Simulation summary

- copper, Si-vacancy complex, in the lowest form on its migration path: r2SCAN (remark: a rival form or path lies close; the same calculation in PBEsol missed its lab check) relaxation volume -3.7 Å^3
- the second transition state in the aqueous cleavage of the Ge-Ge bond of GeH(GeH3)(OH)-GeH3 (a cluster model of germanium) by water, 3 further explicit waters, in pure water, direct path with no adduct; at this point: H transfer: ωB97M-V/SMD//B3LYP-D4 IAO charge on the central Ge atom 1.01 e, q_IAO(leaving Ge) -0.20 e
- diamond cubic Si (Fd-3m), Cu on Si's site, in its lowest form at each charge: HSE06 (remark: the spin is unsure) relaxation volume for q = +1, EF at the VBM -2.8 Å^3, defect relaxation volume in charge state +1 at EF = E_CBM -5.6 Å^3, lower bound over defect orientations of the formation energy change per unit tensile biaxial strain in the (001) plane, charge +1, Fermi level at VBM -67 meV/%, upper bound over defect orientations of the formation energy change per unit tensile biaxial strain in the (001) plane, charge +1, Fermi level at VBM 197 meV/%, dE_f/dε for uniaxial stress ∥ [110] (ε > 0 in tension, q = +1, EF = E_VBM, min. over orientations) -31 meV/%, strain coefficient of the formation energy (tension positive) for uniaxial loading along [110] with free lateral relaxation, most positive over orientations, charge +1, Fermi level at EV 92 meV/%
- gas-phase oxidative addition Ir(MeCp) + NH3 → IrH(MeCp)(NH2): ωB97X-D3(BJ) Hirshfeld charge on Ir in the product 0.10 e
- clean germanium (001) 2×1 surface under an equibiaxial in-plane strain of −1.5%, reaction Si2H6(g) → SiH3* + SiH3* (dissociative adsorption; the two halves go to the two atoms of one dimer) at whichever two nearby dimer atoms give the lowest path (bare Ge and bare Ge), 2.48 nm² cell: r2SCAN+rVV10 (remark: this method missed its lab check on barriers) Ea from the adsorbed state 0.94 eV, ETS relative to separated reactants 0.41 eV, reverse barrier 2.37 eV, overall activation energy, largest rise from any state to a later one 0.94 eV
- O-site F dopant in a-Ga2O3: HISS (remark: a learned potential made the glass; not checked against measurements) site-to-site standard deviation of the +1/-1 thermodynamic transition level 0.22 eV
- zinc monoxide, substitutional N impurity at the O site, net spin 2 μB at charge +3 and 1 μB at charge +2: HSE06 (remark: one charge is never the lowest (negative U); such barriers missed their lab check, and real ones can be far lower) Marcus barrier for electron capture in charge state +3 0.06 eV, classical hole capture barrier at charge +2 from the configuration coordinate diagram 0.05 eV, Marcus barrier for hole capture in charge state +2 0.06 eV
- antipolar o-ZrO2 (Pbca) with 12.5% Lu cation substitution compensated by 3.12% vacancies on the O sublattice, stress-free, one quasi-random Zr28Lu4O62 cell: LDA (remark: not checked against measurements) total energy relative to the ferroelectric orthorhombic phase (Pca21) -10.0 meV per formula unit
- gaseous AgCl⁻, doublet, anion of: silver monochloride: ωB97X-D3(BJ) Ag–Cl distance 2.466 Å
- a shorted capacitor of polar (Pca21) Hf0.5Zr0.5O2 (111) between Ru(0001) electrodes, 4 cation planes thick, ordered alloy, hcp Ru strained to fit the film, abrupt single-domain model, polarization counted from cubic fluorite, at the interface that the polarization points toward: r2SCAN+rVV10 (remark: not checked against measurements) number of contacts per unit area between film O and electrode Ru atoms 6.6 per nm², shortest contact distance between film O and electrode Ru atoms 2.04 Å, average O–Ru contact length (O in the film, Ru in the electrode) 2.09 Å, number of contacts per unit area between film Zr and electrode Ru atoms 17.7 per nm², shortest contact distance between film Zr and electrode Ru atoms 2.95 Å, average Zr–Ru contact length (Zr in the film, Ru in the electrode) 3.40 Å
- gaseous NiMe⁻, triplet, anion of: methylnickel: ωB97X-D3(BJ) (remark: a ground state's spin is unsure) Ni–C distance 1.990 Å
- nickel monoaluminide (Pm-3m, No. 221), unsupported (111) film with a thickness of 0.74 nm, made, 9 atomic layers, both faces Al-terminated, with 7.1 N atoms/nm² adsorbed in an ordered layer on the top face: PBEsol on rescaled r2SCAN geometries Fermi-level DOS normalized per conductor atom 0.774 states/(eV atom)